H|Ge1Si1|F with 6×10¹² holes per cm² by our DFT code (LDA, rigid bands) => bandgap Stark shift 0 meV
CH3|Ge4|H with 5×10¹² holes per cm² by VASP (PBE, rigid bands) => bandgap Stark shift -17 meV, voltage on the gate 0.655 V, gate-stack CET 1.82 nm